First-principles data

## ZrSn₂S₅Se (space group Cm), two-dimensional (2D) nanosheet, 1 ML
DFT-r2SCAN results
electron affinity: 5.54 eV

## Mg₄Zr₂AgAu₃Ga₄ (space group Pm)
DFT-PBEsol results
volume: 18.6 Å³/atom

## Zr2BiO2 (space group I4/mmm), (101) surface, 7.1 Å film
DFT-HSE06 results
calculated band gap: 0.39 eV

## V₄Ru₄Ir₅ (space group I4/m)
r²SCAN+SOC results
density of states within about 0.4 eV of the Fermi level: 0.851 states/eV per atom

## SrPd₂SiAs (space group I4mm), neutral Va_As center, 25-atom cell, μ_i = μ_i(pure element)
optPBE-vdW results
remark: doubtful: it includes the strain energy of another functional's geometry
formation energy: 2.00 eV

## La₃Ag₂Al₇ (space group R-3m), neutral Va_Al center (6-fold site), simulation box of 48 atoms
DFT-r2SCAN results
density of states within about 0.4 eV of the Fermi level: 0.431 states/eV per atom

## WAlO4 (space group C2/m), Sb substituting for W, 1 in 6
optB88-vdW results
remark: doubtful
net spin moment of the cell: 0.009 μB
largest spin moment on one atom: 0.002 μB

## Ni₃Au₄ (space group I4/mmm), neutral Va_Ni center (13-fold site), nickel-rich, 35 atoms/cell
DFT-r2SCAN results
formation energy: 0.66 eV

## Zn₄SbPN₆ (space group Cm)
MS-B86bl results
hole mass (harmonic mean over directions): 0.858 m_e

## La₂PdZn₄Ga₃ (space group P-4m2), neutral Ga_La center, 30-atom cell, μ_i = μ_i(pure element)
DFT-r2SCAN results
formation energy: 3.73 eV

## SrRh₂B₂ (space group Fddd), C_B center, site fraction 1/12
DFT-r2SCAN results
substitution energy: 1.42 eV

## SrCaF2 (space group R-3m)
DFT-r2SCAN results
formation energy: -3.11 eV/atom

## Mn (space group P6₃/mmc), Ni_Mn center (site 1 of 2), doped with 4.17% nickel
DFT-PBEsol results
remark: doubtful: the average over energy may be far from the value at the Fermi level itself, and can even change the other way
density of states within about 0.4 eV of the Fermi level: 1.351 states/eV per atom

## Co₅Pd₃ (space group I4/mmm)
HSEsol results
density of states within about 0.4 eV of the Fermi level: 0.397 states/eV per atom
spin polarisation near the Fermi level: -49.66 %
largest spin moment on one atom: 2.233 μB

## L10 AuCu (space group P4/mmm), Ag substituting for Au, 12.5% Ag
DFT (LDA) results
density of states within about 0.4 eV of the Fermi level: 0.281 states/eV per atom

## AuAg4In (space group C2/m), (100) surface, 4.3 Å film
DFT-r2SCAN results
surface energy: 0.99 J/m2

## TaPd₆Al (space group P4/mmm), In_Pd center (next to 4 Al and 8 Pd), site fraction 1/24
HISS results
density of states within about 0.4 eV of the Fermi level: 0.332 states/eV per atom

## V₅Mo (space group P-3m1), neutral vanadium antisite on the molybdenum site, simulation box of 36 atoms
DFT-r2SCAN results
mean outward shift of the defect site's first shell of neighbours: -0.011 Å
largest shift of a host atom: 0.048 Å

## IrCo₂Al, film with its surfaces parallel to the (110) planes, thickness ≈ 7 Å
DFT (LDA) results
density of states within about 0.2 eV of the Fermi level: 1.374 states/eV per atom
spin polarisation near the Fermi level: -10.43 %
largest spin moment on one atom: 0.439 μB

## BaFe2Si2 (space group I4/mmm), (101) surface, 7.6 Å film
PBEsol+DMFT results
remark: doubtful: the result may owe much to the strain of another method's geometry
largest lasting moment of a d shell in the paramagnet: 1.810 μB
largest instantaneous moment of a d shell: 2.258 μB

## Ti₂CoNi₂Si₁₀ (space group R-3m), neutral Ti_Si center (next to 1 Ni, 3 Si and 3 Ti), simulation box of 45 atoms
DFT-HSE06 results
density of states within about 0.4 eV of the Fermi level: 0.243 states/eV per atom
spin polarisation near the Fermi level: -5.30 %
net spin moment of the cell: 3.354 μB
largest spin moment on one atom: 1.435 μB

## Sr₂PdO₄(010) (space group Pbam), d_slab = 9.8 Å
DFT-r2SCAN results
ionization energy: 3.98 eV

## Ag₅Al₇ (space group P2/m), neutral Va_Ag center (next to 6 Ag and 6 Al), aluminum-rich, 24 atoms/cell
DFT-PBEsol results
formation energy: 0.70 eV

## Ag₂CdSnTe₃Se (space group Cm)
M06-2X results
median energy of the optical transitions: 7.047 eV

## Ti₆HfCN₆ (space group R3m)
SCAN results
density of states within about 0.4 eV of the Fermi level: 0.378 states/eV per atom

## Pt₂Pd₇(10-10) (space group P-62m), d_slab = 13.1 Å
r²SCAN+SOC results
remark: doubtful: it includes the strain energy of another functional's geometry
surface energy: 1.61 J/m2

## CdSn₅S₆ (space group C2/m)
SevenNet-l3i5 (machine-learned potential) results
highest zone-centre vibration of the computed cell: 230.4 cm⁻¹

## CuCdAlTe₃(010) (space group Cm), d_slab = 4.3 Å
HISS results
ionization energy: 5.90 eV

## D03 Fe₃Al, neutral Oᵢ center, simulation box of 32 atoms
DFT-r2SCAN results
density of states within about 0.4 eV of the Fermi level: 0.680 states/eV per atom
spin polarisation near the Fermi level: -52.02 %
net spin moment of the cell: 58.81 μB
largest spin moment on one atom: 2.672 μB

## Ga₃Al₂P₄Sb(010) (space group Imm2), d_slab = 7.9 Å
r²SCAN+rVV10 results
calculated smallest direct gap: 1.106 eV

## ScMoO₂ (space group R-3m)
CHGNet 0.3.0 (machine-learned potential) results
lowest optical phonon at the zone centre (negative if imaginary): 107.8 cm⁻¹

## Bi2O2Se (space group C2/c), (100) surface, 16.5 Å film
HISS+SOC results
ionization energy: 5.18 eV
measured: Bi2O2Se (I4/mmm): ionisation energy 5.1 eV (n-type, valence band level)